First-principles data

TaZn [#67]
functional: DFT (r2SCAN)
colour CIELAB (L*): 79
colour CIELAB (a*): 0.00
colour CIELAB (b*): 6
colour CIELAB (C*): 6

AgGaSn3 [#12]
functional: DFT (r2SCAN)
elastic constant (C46): -3.0 GPa

CuNiRhO4 [#74]
functional: r²SCAN+U
quadrupole coupling size (Ni): 3.30 MHz
highest NQR line (Ni): 1.68 MHz
field gradient Vzz (Rh): 5.17 ×10²¹ V/m²
field gradient's asymmetry (Rh): 0.78

Sr4Bi2O [#107]
functional: r²SCAN+rVV10 shifted to the HSE06 gap
refractive index at long wavelengths: 2.84
electronic permittivity: 8.08
refractive index at 589 nm: 3.49
birefringence at long wavelengths: 0.091
birefringence at 589 nm: 0.089
onset of direct absorption at 1 per μm: 1.61 eV

Cr2Fe [#69]
functional: DFT (r2SCAN)
theoretical band gap: 0.00 eV

AuSnNb2S4 [#164]
functional: DFT (r2SCAN)
bulk modulus: 88 GPa

MgNiAl2 [#63]
functional: DFT (r2SCAN)
remark: metallic, and in good metals electrons carry most of the heat
bulk over shear modulus: 1.87
longitudinal sound speed: 6.64 km/s
transverse sound speed: 3.71 km/s
mean sound speed: 4.13 km/s
Debye temperature: 492 K
minimum lattice thermal conductivity: 1.3 W/(m K)

Mg2FeIrO6 [#146]
functional: r²SCAN+U
site moments (Fe): 3.85 μB
site moments (Ir): -0.72 μB

AsTe [P-1]
functional: r²SCAN+rVV10
absorption of a small sphere in water (400 to 700 nm): 8.2 μm²/μm³
absorption of a small sphere in water (700 to 1350 nm): 2.4 μm²/μm³

La6Sb2AsSe3 [#12]
functional: r²SCAN+rVV10
states at the Fermi level per eV per atom of its element (Se 4p): 0.053

Ca2Ni5Si4 [Fmmm]
functional: DFT (r2SCAN)
elastic constant (C44): 67.6 GPa
elastic constant (C55): 95.0 GPa
elastic constant (C66): 31.0 GPa

Zn2Al [#164]
functional: DFT (r2SCAN)
resistivity times mean free path along worst axis: 8.42 ×10⁻¹⁶ Ω m²

CaBi2Ta2O9 [#12]
functional: r²SCAN shifted to the HSE06 gap
refractive index at 589 nm (at 46° from c): 2.20
refractive index at 589 nm (along b): 2.25
refractive index at 589 nm (at 37° from a): 2.32

Na2ReCl6 [#148]
functional: r²SCAN+rVV10
formation energy: -1.49 eV/atom

Hf3InN [#63]
functional: DFT (r2SCAN)
nearest neighbours (Hf–N): 2.22 Å
nearest neighbours (Hf–In): 2.98 Å

BiInO3 [R3c]
functional: r²SCAN shifted to the HSE06 gap+SOC
refractive index at long wavelengths: 2.29
electronic permittivity: 5.27
refractive index at 589 nm: 2.40
birefringence at long wavelengths: 0.066
birefringence at 589 nm: 0.089
Abbe number: 16